First-principles data

- hexagonal GaN, antisite N on the Ga sublattice, charge +3, spin 1/2, about Cs symmetry, nucleus: Ga with 4 N at 1.94 to 1.96 Å, 4.73 Å from the atom with the most spin, mean of 2 alike: PBEsol on HSE06 geometries (remark: the isotropic part lacks core polarization) ⁶⁹Ga isotropic hyperfine coupling -1.10 MHz, b(⁶⁹Ga) (axial hf term, A∥ = a + 2b) 2.99 MHz